{"compound": "H3OBr", "space_group": "R3m, no. 160", "system": "sheet, 3L", "method": "HSE06+D3", "remark": "doubtful", "ionization potential [eV]": 8.44}
{"compound": "BaIrP", "space_group": "Cmce, no. 64", "system": "(010) surface, 7.7 Å slab", "method": "DFT-PBEsol", "N(E) within ~0.2 eV of EF [states/eV per atom]": 0.597}
{"compound": "Mo2As2P", "space_group": "Imm2, no. 44", "method": "r2SCAN+D3(BJ)-ATM", "average volume per atom [Å³/atom]": 16.9}
{"compound": "Y2ScZn", "space_group": "P4mm, no. 99", "system": "(110) surface, 7.3 Å slab", "method": "DFT-HSE06", "E_vac − EF [eV]": 3.02}
{"compound": "MgPd5Zn2", "space_group": "I4/mmm, no. 139", "system": "(100) surface, 10.2 Å slab", "method": "DFT-r2SCAN", "surface energy σ [J/m^2]": 1.50}
{"compound": "SrMgPdAg", "space_group": "R3m, no. 160", "method": "DFT-HSE06", "remark": "doubtful: it includes the strain energy of another functional's geometry", "formation enthalpy [eV atom⁻¹]": -0.49}
{"compound": "rhombohedral LaAlO3", "system": "substitutional Er impurity at the La site, substitution level 1/8", "method": "DFT-r2SCAN", "substitutional energy [eV]": 0.19}
{"compound": "ordered PtS0.25SeTe0.75", "space_group": "P1, no. 1", "system": "substitutional Sb impurity at the Pt site (next to 1 S, 1 Se and 4 Te), substitution level 1/8", "method": "DFT (LDA)", "N(E) within ~0.4 eV of EF [states/eV per atom]": 0.332}